crystal & symmetry & system & theory & remark & E$_{form}$ [eV] \\
\hline
W$_{2}$MoSi$_{6}$ & C222, No. 21 & V$_\text{Mo}^{×}$ center, relative to the pure elements, supercell of 36 atoms & RPBE & doubtful: it includes the strain energy of another functional's geometry & 2.4 \\
YSi$_{2}$TaO$_{8}$ & I$\bar{4}$m2, No. 119 & V$_\text{Si}^{×}$ center (site 1 of 2), relative to the pure elements, supercell of 36 atoms & RPBE & doubtful: it includes the strain energy of another functional's geometry & 10.4 \\
BaPtSb & P$\bar{6}$m2, No. 187 & V$_\text{Sb}^{×}$ center, relative to the pure elements, supercell of 24 atoms & r2SCAN & - & 3.0 \\
ordered Mg$_{0.5}$Zn$_{0.5}$O & P$\bar{6}$m2, No. 187 & Zn$_\text{Mg}^{×}$ center, relative to the pure elements, supercell of 32 atoms & RPBE & doubtful: it includes the strain energy of another functional's geometry & 2.5 \\
ordered AlAs$_{0.5}$P$_{0.5}$ & P$\bar{4}$m2, No. 115 & As$_\text{P}^{×}$ center, relative to the pure elements, supercell of 32 atoms & MACE-MPA-0 (machine-learned potential) & - & 0.3 \\
half-Heusler ZrCoSb & F-43m & neutral H interstitial, 24-atom cell, from the pure elements & TPSS & doubtful: it includes the strain energy of another functional's geometry & 1.2 \\
zinc-blende InAs & F-43m & neutral As-on-In antisite, 32-atom cell, As-rich & optB88-vdW & doubtful: it includes the strain energy of another functional's geometry & 1.2 \\
chalcopyrite cadmium tin arsenide & - & V$_\text{Cd}^{×}$ center, relative to the pure elements, supercell of 32 atoms & MACE-MPA-0+D3(BJ) (machine-learned potential) & - & 1.0 \\
Ti$_{3}$S$_{5}$Se & - & V$_\text{S}^{×}$ center (site 2 of 5) in a sheet, relative to the pure elements, supercell of 27 atoms & PET-OMat-S (machine-learned potential) & - & 1.8 \\
InGaP2 & Cm & neutral Ga vacancy (site 1 of 3), 36-atom cell, from the pure elements & PBE & - & 4.1 \\
Ca$_{3}$PI$_{3}$ & Pm$\bar{3}$m, No. 221 & V$_\text{P}^{×}$ center, relative to the pure elements, supercell of 28 atoms & r2SCAN & doubtful: it includes the strain energy of another functional's geometry & 3.7 \\
SnSSe & P3m1, No. 156 & V$_\text{Sn}^{×}$ center (next to 6 Se), relative to the pure elements, supercell of 24 atoms & SevenNet-l3i5+D3(BJ) (machine-learned potential) & - & 2.7 \\
WMo$_{3}$STe$_{7}$ & Pm, No. 6 & V$_\text{Te}^{×}$ center (site 4 of 7), relative to the pure elements, supercell of 48 atoms & PET-MAD-S 1.6 (machine-learned potential) & doubtful: it includes the strain energy of another functional's geometry & 2.3 \\
ordered Hf$_{0.75}$Zr$_{0.25}$O$_{2}$ & I$\bar{4}$2m, No. 121 & V$_\text{Hf}^{×}$ center (site 2 of 2), relative to the pure elements, supercell of 24 atoms & PBEsol & - & 17.1 \\
MgLa6In & Cm & neutral La vacancy (site 5 of 6), 24-atom cell, from the pure elements & PBE & - & 1.4 \\
Ga2AlAs3 & P3m1 & neutral Ga vacancy (site 1 of 2), 24-atom cell, from the pure elements & PET-OMat-S+D3(BJ) (machine-learned potential) & - & 3.2 \\
CdInGaO4 & Imma & neutral In vacancy, 28-atom cell, from the pure elements & MACE-MPA-0 (machine-learned potential) & - & 8.2 \\
zinc thioaluminate (ZnAl$_{2}$S$_{4}$) & Fd$\bar{3}$m, No. 227 & V$_\text{Zn}^{×}$ center, relative to the pure elements, supercell of 28 atoms & PBEsol & - & 3.8 \\
PtMoSe$_{3}$Te & P3m1, No. 156 & Te$_\text{Pt}^{×}$ center, relative to the pure elements, supercell of 24 atoms & rev-vdW-DF2 & - & 0.6 \\
Nb$_{2}$MoN$_{3}$ & Cmcm, No. 63 & V$_\text{Nb}^{×}$ center, relative to the pure elements, supercell of 36 atoms & PBE & doubtful: it includes the strain energy of another functional's geometry & 0.4 \\
2H-molybdenum diselenide & - & V$_\text{Se}^{×}$ center, 24-atom simulation cell, Mo-rich chemical potentials & SevenNet-l3i5+D3(BJ) (machine-learned potential) & - & 1.7 \\
MgB$_{2}$TiO$_{6}$ & R$\bar{3}$, No. 148 & V$_\text{B}^{×}$ center, relative to the pure elements, supercell of 40 atoms & vdW-DF-C09 & doubtful: it includes the strain energy of another functional's geometry & 10.4 \\
WMoTe4 & P-3m1 & neutral Te vacancy (site 3 of 4), 36-atom cell, from the pure elements & MACE-MPA-0 (machine-learned potential) & doubtful: it includes the strain energy of another functional's geometry & 2.3 \\
InGaZnO4 & R3m & neutral Ga-on-Zn antisite, 28-atom cell, from the pure elements & r2SCAN & - & 0.1 \\